When a two-dimensional structure of Hf4ZrSe10 is calculated with DFT-PBEsol, the electron affinity is 5.09 eV. We ran DFT-PBE on Ba2ScVN4 in P4mm, #99 and found that its formation energy is -1.05 eV/atom. When wurtzite ZnTe is calculated with DFT-PBE (remark: doubtful), the mean electronic relative permittivity is 8.767 and the long-wavelength refractive index (mean over directions) is 2.961. Measurements on ZnTe (F-43m) find a refractive index of 2.98 (visible). Measurements on ZnTe (sphalerite, F-43m) find an electronic permittivity of 7.28. When AlGa3P4 in P-43m (-1.5% biaxial strain in the (001) plane) is calculated with HSE06@PBE, the theoretical smallest direct gap is 2.150 eV.